Formula, System, Theory, Remark, 0 K bond dissociation energy [eV]
the gas-phase dissociation OsO2Cl2 → OsO2Cl + Cl, -, PBE0-D3(BJ)//ωB97X-D3(BJ), not checked against measurements, 2.55
gas-phase dissociation MoO2(OMe) → MoO(OMe) + O, -, ωB97M-V//ωB97X-D3(BJ), not checked against measurements, 6.17
gas-phase dissociation WMe4 → WMe3 + CH3, -, r2SCAN-D4//ωB97X-D3(BJ), not checked against measurements, 2.88
gas-phase dissociation MeCN → CH2CN + H, parent molecule: acetonitrile, PBE0-D3(BJ)//ωB97X-D3(BJ), not checked against measurements, 3.90
gas-phase dissociation WCpH2 → WCpH + H, -, PBE0-D3(BJ)//ωB97X-D3(BJ), not checked against measurements; a ground state's spin is unsure, 2.94
splitting of a free PH2F molecule into neutral PH2 and F fragments, -, PBE0-D3(BJ)//ωB97X-D3(BJ), not checked against measurements, 4.58
the gas-phase dissociation InH2(OiPr) → InH2 + OiPr, -, B2GP-PLYP-D3(BJ)//ωB97X-D3(BJ), not checked against measurements, 3.48
reaction WO2(OH)(g) → WO2(g) + OH(g), -, CCSD(T)//ωB97X-D3(BJ), not checked against measurements, 5.22
reaction Ni(CO)3(NH3)(g) → Ni(CO)2(NH3)(g) + CO(g), -, PBE0-D3(BJ)//ωB97X-D3(BJ), not checked against measurements, 1.13
gas-phase dissociation SiCl3(NMe2) → SiCl2(NMe2) + Cl, -, ωB97M-V//ωB97X-D3(BJ), not checked against measurements, 4.81
the gas-phase dissociation GeMe3(NEtMe) → GeMe2(NEtMe) + CH3, -, r2SCAN-D4//ωB97X-D3(BJ), not checked against measurements, 2.95
gas-phase dissociation Ir(Me-amd)(C2H4) → Ir(Me-amd) + C2H4, "Me-amd: N,N'-dimethylacetamidinato", B2GP-PLYP-D3(BJ)//ωB97X-D3(BJ), not checked against measurements, 2.68